Computed values

Sc3In2YN6 (space group P-3m1) | r2SCAN | D_calc 6.034 g/cm3 | average nearest-neighbor distance ⟨d_NN⟩ 2.289 Å | lattice parameter a 3.282 Å | lattice constant c 15.86 Å | ⟨d_NN⟩ (Y site, 6-fold coordination) 2.383 Å
orthorhombic Ni₅Mn (space group Cmmm, #65) | HSE06 | V/N 11.6 Å3/atom